VASP (PBEsol with hybrid band edges) run on ZnO, doped with 10^18.6 cm⁻³ Na, grown at 800 °C with anion share 1 and 10^−1 bar of hydrogen, annealed at 750 °C (remark: hydrogen from H2 or its compound with the anion, whichever gives it the lower chemical potential) finished: acceptor level E_A = 0.579 eV